cassiterite (SnO2), Ru substituting for Sn, 1 in 8 / optB86b-vdW (remark: doubtful: it includes the strain energy of another functional's geometry) / energy of substitution 2.77 eV
Bi4 S1 Se1 [P-3m1], I substituting for Se, 1 in 6 / HSE (remark: doubtful: it includes the strain energy of another functional's geometry) / energy of substitution -0.75 eV
As3 B4 Ga2 Sb3 [P3m1], Be substituting for B (site 3 of 4), 1 in 12 / SCAN (remark: doubtful: it includes the strain energy of another functional's geometry) / energy of substitution -0.23 eV
Al2 Cu2 Ni1 Pt1 Ti2 [P-4m2], vanadium substituting for Ti, 1 in 8 / r²SCAN / energy of substitution 1.00 eV